| Formula | Space group | Case | Functional | Softest optical mode frequency at q = 0 (negative if unstable) [1/cm] | Average κL at 300 K [W/(m K)] | Phonon thermal conductivity κph in the plane normal to c at 300 K [W/(m K)] | Direction-averaged lattice contribution to the thermal conductivity at 300 K with every element isotopically pure [W/(m K)] |
|---|---|---|---|---|---|---|---|
| ordered AlAs0.2Sb0.8 | R3m | -0.8% biaxial strain in the (0001) plane | PBEsol | 36.91 | 25.04 | 26.64 | 25.42 |